Calculated properties

| Formula | Symmetry | Functional | Remark | Result |
|---|---|---|---|---|
| La2MgZnS5 | Cmc21 | HSE06 with spin–orbit coupling | - | intrinsic Seebeck coefficient at 900 K with DOS scattering -901 uV/K |
| ordered Ba₁.₅Sr₀.₅Sn | Ibam | r2SCAN with spin–orbit coupling | The undoped crystal's own electrons and holes change the coefficient by 10 μV/K or more up to 10¹⁸ per cm³ at 300 K, up to 10¹⁹ at 600 K and up to 10²⁰ at 900 K, and the second set's often at heavier doping and lower temperature too. Those values hang on the gap, and on giving electrons and holes the same relaxation time. r2SCAN usually makes a gap too narrow | intrinsic Seebeck coefficient at 600 K with DOS scattering -42 uV/K; intrinsic Seebeck coefficient at 900 K with DOS scattering 3 uV/K |
| BiSrS₂F | P4/nmm | HSE06 with spin–orbit coupling | - | intrinsic Seebeck coefficient at 300 K with DOS scattering -579 uV/K |
| antiperovskite PbYb₃O | - | HSE06 with spin–orbit coupling | - | intrinsic Seebeck coefficient at 300 K with DOS scattering -48 uV/K; intrinsic Seebeck coefficient at 600 K with DOS scattering -20 uV/K; intrinsic Seebeck coefficient at 900 K with DOS scattering -16 uV/K |
| BaLaCuSe3 | Cmcm | r2SCAN with spin–orbit coupling | - | intrinsic Seebeck coefficient at 600 K with DOS scattering -986 uV/K |
| CuMg₂Ca₂P₃ | P6₃/mmc | r2SCAN with spin–orbit coupling | The undoped crystal's own electrons and holes change the coefficient by 10 μV/K or more up to 10¹⁹ per cm³ at 900 K, and the second set's often at heavier doping and lower temperature too. Those values hang on the gap, and on giving electrons and holes the same relaxation time. r2SCAN usually makes a gap too narrow. HSE06 gives these bands a gap of 1.15 eV | intrinsic Seebeck coefficient at 600 K with DOS scattering 135 uV/K; intrinsic Seebeck coefficient at 900 K with DOS scattering 177 uV/K |
| In₄Ba₅Te₄S₇ | Imm2 | HSE06 with spin–orbit coupling | - | intrinsic Seebeck coefficient at 900 K with DOS scattering -986 uV/K |
| Sn₂AgYSe₄ | P2/m | r2SCAN with spin–orbit coupling | The undoped crystal's own electrons and holes change the coefficient by 10 μV/K or more up to 10¹⁸ per cm³ at 600 K and up to 10¹⁹ at 900 K, and the second set's often at heavier doping and lower temperature too. Those values hang on the gap, and on giving electrons and holes the same relaxation time. r2SCAN usually makes a gap too narrow. HSE06 gives these bands a gap of 0.90 eV | intrinsic Seebeck coefficient at 600 K with DOS scattering 9 uV/K |
| ZnCu₂Sr₂O₂S₂ | I4/mmm | r2SCAN with spin–orbit coupling | - | intrinsic Seebeck coefficient at 600 K with DOS scattering -1025 uV/K |
| VSrAsO₆ | P-31c | r2SCAN with spin–orbit coupling | The holes are so heavy that they may hop rather than move in bands, which the calculation assumes | intrinsic Seebeck coefficient at 900 K with DOS scattering -1098 uV/K |
| AuLaBaS₃ | Cmcm | r2SCAN with spin–orbit coupling | - | intrinsic Seebeck coefficient at 900 K with DOS scattering -630 uV/K |
| Y4MgSe7 | Cm | HSE06 with spin–orbit coupling | - | intrinsic Seebeck coefficient at 600 K with DOS scattering -69 uV/K |
| Pd₂Y₃Si₃ | Cmcm | r2SCAN with spin–orbit coupling | The undoped crystal's own electrons and holes change the coefficient by 10 μV/K or more up to 10²¹ per cm³ at 300 K, up to 10²¹ at 600 K and up to 10²¹ at 900 K, and the second set's often at heavier doping and lower temperature too. Those values hang on the overlap, and on giving electrons and holes the same relaxation time. HSE06 gives these bands no gap | intrinsic Seebeck coefficient at 900 K with DOS scattering -7 uV/K |
| MgBi₂Ba₃O₉ | P-3m1 | HSE06 with spin–orbit coupling | - | intrinsic Seebeck coefficient at 600 K with DOS scattering -543 uV/K; intrinsic Seebeck coefficient at 900 K with DOS scattering -333 uV/K |
| Mg₂Sr₂As₃ | C2/m | r2SCAN with spin–orbit coupling | The undoped crystal's own electrons and holes change the coefficient by 10 μV/K or more up to 10¹⁸ per cm³ at 600 K and up to 10¹⁹ at 900 K, and the second set's often at heavier doping and lower temperature too. Those values hang on the gap, and on giving electrons and holes the same relaxation time. r2SCAN usually makes a gap too narrow. HSE06 gives these bands a gap of 1.00 eV | intrinsic Seebeck coefficient at 300 K with DOS scattering 151 uV/K |
| Ga₂SrBa₂As₄ | C2/m | r2SCAN with spin–orbit coupling | The undoped crystal's own electrons and holes change the coefficient by 10 μV/K or more up to 10¹⁸ per cm³ at 300 K, up to 10¹⁹ at 600 K and up to 10²⁰ at 900 K, and the second set's often at heavier doping and lower temperature too. Those values hang on the gap, and on giving electrons and holes the same relaxation time. r2SCAN usually makes a gap too narrow. HSE06 gives these bands a gap of 0.44 eV | intrinsic Seebeck coefficient at 300 K with DOS scattering -218 uV/K; intrinsic Seebeck coefficient at 600 K with DOS scattering -137 uV/K; intrinsic Seebeck coefficient at 900 K with DOS scattering -132 uV/K |